Compound; Space group; Functional; Remark; Energy of formation [eV/atom]
Fe2Co; P-3m1; DFT (LDA); -; 0.03
stannite SnCoCu₂S₄; -; r2SCAN+rVV10; not the ground state; -0.52
Al₄InAs₂P₃; R3m; r2SCAN+SOC; -; -0.61
ordered Si₁.₅Ge₀.₅C; Imm2; MACE-MPA-0 (machine-learned potential); -; 0.13
Hg2Zn4TeSSe4; C2; DFT-PBEsol; -; -0.48
NiPtY; Imma; DFT-r2SCAN; -; -0.87
Ba2Er2O5; C2/m; DFT-PBEsol; -; -3.04
D019 Ir₃W; -; RPA@r2SCAN; -; -0.38
Sn₃Ca₂As; Cm; SevenNet-l3i5 (machine-learned potential); -; -0.53
Ga₂Ba₃O₆; I4/mmm; DFT-HSE06; -; -2.36
RbIrS2; R-3m; DFT-HSE06; -; -0.84
Hf2MoAu; P4/mmm; PET-MAD-S 1.6 (machine-learned potential); -; -0.40
SrBaSi; F4̄3m; MS2; -; -0.33
Ge2MgS2Te; P3m1; DFT-PBEsol; -; -0.50
PbCoNb; F4̄3m; DFT (LDA); -; -0.06
Ba₂AsI; R3̄m; DFT-r2SCAN; -; -1.82